| crystal | symmetry | system | theory | remark | result |
|---|---|---|---|---|---|
| amorphous In-Ga-Zn-O (In:Ga:Zn = 2:1:2) | - | O atom (bonded to 1 In, 1 Ga and 2 Zn; 3.75 Å from the defect) at interstitial H (charge -1; as H on metal; nearest metals Ga at 1.6 Å, Ga at 1.9 Å, Zn at 3.1 Å, In at 3.1 Å and Ga at 3.4 Å) | DFT (r2SCAN) | such values missed their lab check; a learned potential made the glass; usually not the lowest form at this charge; includes a lasting rearrangement of the glass | C_Q(¹⁷O) -2.12 MHz; ηQ 0.38 |
| monoclinic zirconium(IV) oxide | - | substitutional N on the O site (N_O), O site with Zr coordination number 3 and average bond distance 2.09 Å, supercell moment 1 μB for charge +2, 0 μB for charge +1, metastable atomic arrangement for charge +2 | DFT (r2SCAN) | one charge is never the lowest (negative U); the host also self-traps holes; such energies were too low in their lab check | optical ionization energy (vertical) for hole detrapping from charge +2 2.17 eV |
| monoclinic HfO2 | P21/c | Ba on Hf's site next to Sn on Hf's site, in its lowest form at each charge | hybrid DFT (HSE06) | not checked against measurements | ε(−/2−) − Ev 1.73 eV; d(ET − EV)/dp, -1/-2 level 14 meV/GPa; pressure coefficient of the (-1/-2) transition level relative to the conduction band, as depth below the CBM -13 meV/GPa |
| SiO2 in a low-density amorphous state | - | reaction Si-O + H2 → Si-H + H-O of one molecule with one Si-O bond, one 1.61 Å bond taken as typical, in a 146° Si–O–Si linkage with 4 O on the attacked Si and 2 Si on the leaving-group O, once the product has formed | r2SCAN+rVV10 | the glass is a bond-switching model; the attacked bond doesn't fully break | Si–O distance (attacked atom to leaving atom) 2.10 Å; separation between the Si under attack and the incoming molecule's attacking H 1.48 Å; d(H_attacking–H_transferred) 3.11 Å; distance d(O–H) between the leaving and transferred atoms 0.97 Å |
| F-covered Si(111) at 10.4 F atoms/nm², starting from the clean (2×2) reconstruction with adatoms and rest atoms | - | reaction F(g) → F(surface), 1.53 nm^2 surface supercell | HSE06//r2SCAN+rVV10 | r2SCAN+rVV10 missed its lab check on metals; a rebuilt layer, which a real surface needn't reach | mean energy change of the reaction on going from zero to this coverage -5.38 eV |
| (0001) surface of β-Si3N4 with NH2 and NH coverages of 6.0 and 6.0 nm⁻² | - | surface N atom (bonded to H and Si, and to V of the adsorbate; donating an H bond to N; level with the adsorbate-free surface's top heavy atom) beside the adsorbed product of the step N-H* + VOCl3 → N-VOCl2* + HCl, adsorbed at an areal density of 0.67/nm² | r2SCAN ΔSCF on r2SCAN+rVV10 geometries | its lab check passed, but had no case like this; the product may have lower forms; less sure, as electrons probably drifted into a level that the hole pulls down | EB(N 1s) (adsorbate-free surface E_vac = 0, calibrated to one experimental line) 401.63 eV; nitrogen 1s core-electron binding energy shift (ΔCEBE) from the same level in the substrate 1.21 eV; final-state component of the N 1s CLS (referenced to the substrate line) -0.31 eV |
| wurtzite aluminium nitride | P63mc, no. 186 | pair made of substitutional C on the N site and substitutional Ga on the Al site (C_N–Ga_Al), charge +1, spin 1, about C1 symmetry, nucleus: Ga with 3 N at 1.90 to 1.94 Å and 1 C at 2.00 Å, part of the defect, 2.0 Å from the atom with the most spin | PBEsol on HSE06 geometries | - | ⁶⁹Ga quadrupolar coupling constant CQ -13.3 MHz; site spin magnetisation (Voronoi-cell integration) 0.026 electrons |
| 4H-SiC | P63mc | Be on Si's site next to interstitial F, 4H polytype, charge -1, on the Si site with 4 C at 1.89 to 1.90 Å | DFT (r2SCAN) | - | Q_C (Bader, single atom at r = 2.0 Å from the defect centre) -2.73 e; Q_C (Bader, single atom at r = 2.1 Å from the defect centre) -2.75 e; C QTAIM charge (single atom, 2.2 Å from the defect centre, lower-valued of 2 site types there) -2.77 e; partial charge q from Bader analysis of one C atom 2.2 Å away from the defect center, the higher in signed value of 2 types there -1.51 e; avg. Bader charge (3 Si sites, 2.9 Å from defect center) 2.72 e; Q_Si (Bader, single atom at r = 3.0 Å from the defect centre) 2.75 e |